At the HSE level, an O vacancy with added H near the interface of amorphous Al2O3 on amorphous InGaZnO4 (1.6 Å into the amorphous InGaZnO4 from interface 2) (remark: one site in one model; includes a wider rearrangement of the stack; a lower structure may be missing; the passivant doesn't stay bonded at the defect; an unsure charge correction; its depth differs with its charge; not checked against measurements) shows a binding energy (positive if bound) relative to interstitial H 4.7 Å into the amorphous InGaZnO₄, Fermi level at the VBM of amorphous InGaZnO₄ of -0.43 eV, an E_bind (> 0 if bound) relative to interstitial H 4.7 Å into amorphous InGaZnO₄, E_F at mid-gap (a-InGaZnO₄) of -0.43 eV and a binding energy relative to interstitial H 4.7 Å into amorphous InGaZnO₄, bound positive, Fermi level at the amorphous InGaZnO₄ conduction band edge of -0.43 eV.